formula & space group & functional & remark & result \\
\hline
NaLi2WO3F3 & R3, #146 & AK13 & doubtful & directionally averaged hole effective mass (harmonic mean) 5.677 m0 \\
Li4TeS3 & P1, #1 & DFT-r2SCAN & - & directionally averaged hole effective mass (harmonic mean) 0.867 m0; maximum zone-centre vibrational frequency of the computational cell 459.1 cm⁻¹; energy of mixing ΔE_mix (reference states: LiS and LiTe, both in space group P-1) 29.61 meV/atom \\
BeHg2Zn2S5 & R3m, #160 & DFT-r2SCAN & - & directionally averaged hole effective mass (harmonic mean) 0.424 m0 \\
LiMgHgP & F-43m, #216 & SCAN+rVV10 & - & directionally averaged hole effective mass (harmonic mean) 0.089 m0 \\
Mg2Hg2TeSe3 & Fmm2, #42 & mBJ & - & directionally averaged hole effective mass (harmonic mean) 0.392 m0 \\
ScBi3Se4Cl4 & Cm, #8 & r2SCAN+D3(BJ) & - & directionally averaged hole effective mass (harmonic mean) 1.633 m0; maximum zone-centre vibrational frequency of the computational cell 288.2 cm⁻¹; energy of mixing ΔE_mix (reference states: BiSeCl and ScSeCl, both in space group P63mc) -6.622 meV/atom \\
Sr2Ca2As2S & I4/mmm, #139 & DFT-PBEsol & - & directionally averaged hole effective mass (harmonic mean) 0.319 m0; Hill shear modulus 20.42 GPa; isotropic Young's modulus in the Voigt–Reuss–Hill (VRH) scheme 53.05 GPa; C11 110.2 GPa; C12 5.21 GPa \\
YNbO4 & F-43m & r2SCAN+D3(BJ)-ATM & doubtful & directionally averaged hole effective mass (harmonic mean) 2.348 m0 \\
Sc2Se3 & R-3, #148 & DFT-PBEsol & - & directionally averaged hole effective mass (harmonic mean) 0.290 m0; Hill shear modulus 32.57 GPa; isotropic Young's modulus in the Voigt–Reuss–Hill (VRH) scheme 80.75 GPa; C11 95.56 GPa; C12 28.35 GPa \\
Sc3RbCu2O6 & C2/m, #12 & DFT-PBEsol & doubtful: it relaxed to a cell whose proportions differ from the given one's by over 8% & directionally averaged hole effective mass (harmonic mean) 2.075 m0; maximum zone-centre vibrational frequency of the computational cell 661.8 cm⁻¹; median photon energy hν for optical transitions 6.359 eV; energy of mixing ΔE_mix (reference states: ScCuO2 and ScRbO2, both in space group R-3m) 131.2 meV/atom \\
KAgO2 & C2/m, #12 & DFT-r2SCAN & - & directionally averaged hole effective mass (harmonic mean) 1.788 m0 \\
PGaO2S & P4mm, #99 & r2SCAN+D3(BJ) & - & directionally averaged hole effective mass (harmonic mean) 0.532 m0 \\